First-principles data

crystal; symmetry; system; theory; remark; result; expt.
tetragonal NiAl2; I4/mmm; neutral interstitial carbon atom (C_i), supercell size: 27 atoms, chemical potential limit: Ni-rich; LAK; doubtful: it includes the strain energy of another functional's geometry; formation energy 3.57 eV; -
FeSe; P4/nmm; sheet, 3 layers; LDA; doubtful; density of states within about 0.2 eV of the Fermi level 0.740 states/eV per atom; -
GaTe; R3m; sheet, 3 layers; LDA; -; cleavage energy 0.17 J/m2; -
(110) tetragonal TiAg surface; P4/nmm; 4.0 Å thick film; r²SCAN; -; calculated band gap 0.00 eV; -
rhombohedral Co3PtSi4; R3; -; PBE; -; density of states within about 0.4 eV of the Fermi level 0.364 states/eV per atom; -
(11-20) rhombohedral WMo6 surface; R-3; 5.9 Å thick film; EAM (force field); -; surface energy 2.40 J/m2; -
rhombohedral Hg2Zn2Se2TeS; R3m; -; r2SCAN+SOC; doubtful: it includes the strain energy of another functional's geometry; formation energy -0.45 eV/atom; -
tetragonal Hf2CN; P4/mmm; -; PBE; -; "density of states within about 0.4 eV of the Fermi level 0.225 states/eV per atom; energy of mixing from HfN and HfC in the Fm-3m structure -66.89 meV/atom"; -
(100) tetragonal silver indium selenide surface; P4/nmm; 5.9 Å thick film; PBEsol; -; surface energy 0.56 J/m2; -
(100) monoclinic MoRuNi surface; C2/m; 9.3 Å thick film; r²SCAN; -; surface energy 2.51 J/m2; -
Mo2S2SeTe; -; 2D form; PBE; -; "lattice constant a 3.309 Å; lattice constant b 5.716 Å; height between the outermost atoms 3.456 Å"; -
CuAu-ordered InGaP2; P-4m2; -; HSE06; -; calculated band gap 1.85 eV; Ga0.5In0.5P (alloy, F-43m): band gap 1.92 eV (298 K, totally disordered alloy, near 1:1 Ga:In)